Q: What does DFT-r2SCAN give for Ta on Si's site in beta-Si3N4 (P63/m) (net spin 1 μB at charge -2 and 0 μB at charge -3) (remark: such energies were too low in their lab check)?
A: The E_opt (vertical), electron photoionization to the conduction band from charge -3 is 1.80 eV and the classical (Franck-Condon) emission energy for radiative hole capture at charge -3 is 3.19 eV.

Q: What does DFT-r2SCAN give for an Ir dopant on a Hf site (Ir_Hf) in monoclinic hafnium(IV) oxide (P2_1/c, #14) (M_tot = 3 μ_B at q = +2, M_tot = 2 μ_B at q = +1, metastable state at q = +1) (remark: the spin is unsure; the host also self-traps holes; such energies were too low in their lab check)?
A: The vertical absorption energy for exciting a valence band electron to the defect at charge +2 is 1.17 eV.

Q: What does DFT-HSE06 give for N on Si's site in diamond cubic Si (Fd-3m) (net spin 1 μB at charge 0 and 0 μB at charge -1) (remark: such energies were too low in their lab check)?
A: The E_opt (vertical), electron photoionization to the conduction band from charge -1 is 0.49 eV, the classical (Franck-Condon) emission energy for radiative hole capture at charge -1 is 0.65 eV and the vertical absorption energy for exciting a valence band electron to the defect at charge 0 is 1.11 eV.

Task: estimate the DFT-HSE06 result for interstitial C in α-Al2O3 (R-3c) (net spin 0 μB at charge +2 and 1 μB at charge +1, in a metastable form at charge +2) (remark: the same atoms are lower as another defect; one charge is never the lowest (negative U); such energies were too low in their lab check).
Answer: E_opt (vertical), electron photoionization to the conduction band from charge +1 5.94 eV and classical (Franck-Condon) emission energy for radiative hole capture at charge +1 2.18 eV

Q: What does DFT-r2SCAN give for a S dopant on an O site (S_O) in monoclinic zirconium(IV) oxide (P2_1/c, #14) (3-fold Zr-coordinated O site, mean distance 2.09 Å, total magnetic moment 0 μB for q = +4 and 1 μB for q = +3) (remark: it has rearranged away from the named sites; one charge is never the lowest (negative U); the host also self-traps holes; such energies were too low in their lab check)?
A: The vertical absorption energy for exciting a valence band electron to the defect at charge +4 is 3.08 eV.

Q: What does DFT-HSE06 give for interstitial Na (Na_i) in α-quartz silicon(IV) oxide (μ_tot(q = +1) = 0 μB, μ_tot(q = 0) = 1 μB) (remark: one charge is never the lowest (negative U); such energies were too low in their lab check)?
A: The E_opt (vertical), electron photoionization to the conduction band from charge 0 is 3.79 eV and the classical (Franck-Condon) emission energy for radiative hole capture at charge 0 is 4.03 eV.

Task: estimate the DD-r2SCAN result for interstitial Ag (Ag_i) in 4H-carborundum (P6_3mc, #186) (μ_tot(q = +1) = 0 μB, μ_tot(q = 0) = 1 μB) (remark: one charge is never the lowest (negative U); such values missed their lab check).
Answer: E_opt (vertical), electron photoionization to the conduction band from charge 0 1.91 eV and classical (Franck-Condon) emission energy for radiative hole capture at charge 0 1.59 eV

Task: estimate the DFT-r2SCAN result for an Os dopant on a Ga site (Os_Ga) in monoclinic indium gallium zinc oxide (P2/m, #10) (cation-ordered cell, M = 1 μB at charge +2, M = 0 μB at charge +1) (remark: the spin is unsure; such energies were too low in their lab check).
Answer: E_opt (vertical), electron photoionization to the conduction band from charge +1 1.35 eV and classical (Franck-Condon) emission energy for radiative hole capture at charge +1 0.44 eV